orthorhombic ordered Hf$_{0.25}$Zr$_{0.5}$Ti$_{0.25}$O$_{2}$ in Cmm2, #35; HSE06; calculated band gap: 4.2 eV
SnCdSeTe in Pmn21; rev-vdW-DF2; volume: 30 Å³ per atom
monoclinic Hf$_{3}$ZrTi$_{2}$N$_{6}$ in Pm, #6, biaxial ε$_{∥}$ = -1.5%, (001) plane; PBE; lattice constant a: 5.390 Å; lattice constant b: 3.110 Å; lattice constant c: 7.824 Å; density: 10.21 g/cm³; mean distance to the nearest neighbour: 2.188 Å; shortest distance from Ti to its first shell of neighbours: 2.164 Å
B20 cobalt monosilicide, biaxial ε$_{∥}$ = -1%, (001) plane; PBEsol; volume: 10 Å³ per atom